{"formula": "In3P2As", "sg": "P3m1", "case": "(11-20) surface, film thickness 8.5 Å", "xc": "DFT (PBE)", "surface formation energy [J m-2]": 0.5}
{"formula": "Ru3AlSc4", "sg": "Im-3m", "xc": "DFT (PBE)", "formation energy per atom [eV per atom]": -0.5}
{"formula": "Rb2S", "sg": "Pnma", "xc": "DFT (PBEsol)", "computed widest gap in the density of states around EF [eV]": 2.042, "computed HOMO-LUMO gap [eV]": 2.042}
{"formula": "NbZrCN", "sg": "P4/mmm", "case": "(110) surface, film thickness 6.9 Å", "xc": "DFT (PBE)", "DOS near EF (about ±0.2 eV) [states/eV per atom]": 0.423}
{"formula": "Ga4In2P3Sb3", "sg": "Pmm2", "case": "Si substituting for Ga (Si_Ga) (next to 4 Sb), 1 out of 8", "xc": "WC", "DOS near EF (about ±0.4 eV) [states/eV per atom]": 0.146}
{"formula": "B2NP", "sg": "R3m", "case": "(11-20) surface, film thickness 7.2 Å", "xc": "DFT (PBEsol)", "ionisation energy [eV]": 5.0}
{"formula": "SnZrS2Te2", "case": "2D slab", "xc": "WC", "DOS near EF (about ±0.4 eV) [states/eV per atom]": 0.297}
{"formula": "Nb2SbO7F", "sg": "Amm2", "xc": "DFT (PBE)", "direction-averaged hole mass mh (harmonic mean) [m0]": 1.870}
{"formula": "Zr7HfC5N3", "sg": "Cm", "xc": "r2SCAN meta-GGA", "DOS near EF (about ±0.4 eV) [states/eV per atom]": 0.213, "HfZr7N8–HfZr7C8 mixing energy (C2/m endmembers as reference) [meV/atom]": -57.57}
{"formula": "ordered AlSe0.5S0.5", "case": "neutral Se vacancy (V_Se) in a sheet, 36-site supercell, all Δμ = 0 relative to the elemental phases", "xc": "revPBE+D3(BJ)", "remark": "doubtful: it includes the strain energy of another functional's geometry", "ΔEf [eV]": 2.7}
{"formula": "ordered InTe0.5Se0.5", "sg": "Pmn2_1", "case": "2D slab, number of layers: 2", "xc": "DFT-LDA", "direction-averaged hole mass mh (harmonic mean) [m0]": 1.865}
{"formula": "RbAuI3", "sg": "C2/m", "case": "(010) surface, 11.8 Å film", "xc": "DFT (PBEsol)", "electron affinity [eV]": 5.1}
{"formula": "Al3In3N4As2", "sg": "P3m1", "case": "neutral native Al interstitial (Al_i), 36-site supercell", "xc": "revTPSS", "DOS near EF (about ±0.4 eV) [states/eV per atom]": 0.092}
{"formula": "Co3Pt2PdO6", "sg": "C2/m", "case": "(010) surface, film thickness 12.7 Å", "xc": "DFT-LDA", "DOS near EF (about ±0.2 eV) [states/eV per atom]": 0.465, "near-EF spin polarization [%]": -27.60, "largest on-site spin moment [μB]": 1.478}
{"formula": "chromium(III) telluride (Cr2Te3)", "sg": "R-3", "xc": "DFT (PBEsol)", "lattice parameter along the a axis [Å]": 6.768, "lattice parameter c [Å]": 17.92, "mass per unit volume [g/cm3]": 6.823, "mean nearest-neighbour (NN) spacing [Å]": 2.683, "shortest interatomic distance [Å]": 2.679, "experiment": "Cr2Te3 (P-31c): density 7 g/cm³"}
{"formula": "alpha-iron", "case": "(001) surface, film thickness 4.2 Å", "xc": "DFT (PBE)", "remark": "doubtful: it includes the strain energy of another functional's geometry", "surface formation energy [J m-2]": 2.6, "experiment": "Fe (Im-3m): mean surface energy 2.1 J/m² (generally measured just below the melting point)"}